Crystal; Case; Functional; Remark; log10 of the net turnover frequency in s⁻¹ at 150 °C, neglecting competing reactions; log10 of the net turnover frequency in s⁻¹ at 250 °C, neglecting competing reactions; log10 of the net turnover frequency in s⁻¹ at 350 °C, neglecting competing reactions
methylated amorphous SiO₂ with 2.8 Si-CH₃/nm² and 1.4 OH/nm² (model of SiOCH); "reaction Ru(acac)2(CO)2 → Ru(acac)2(CO)* + CO (Ru(acac)2(CO)2 = bis(acetylacetonato)dicarbonylruthenium) at a full inhibitor layer of acetic acid (bound by AcOH + OH* → C2H3O2* + H2O; 0.7 per nm²), 1.45 nm² cell, gas at 10 Pa"; transition-state theory on HSE06-D3(BJ)//r2SCAN+rVV10; "not checked against measurements; crowded by its periodic images; one patch of a glass that a learned potential made; the slab may have a lower form; with estimated vibrations"; -14.8; -12.6; -11.1